{"formula": "ordered SrTe0.4S0.4Se0.2", "sg": "C2/m", "xc": "HSE06 hybrid DFT", "remark": "doubtful: it includes the strain energy of another functional's geometry", "mixing enthalpy with respect to C2/m Sr5S4Se and C2/m Sr5Te4Se [meV atom⁻¹]": 33.16}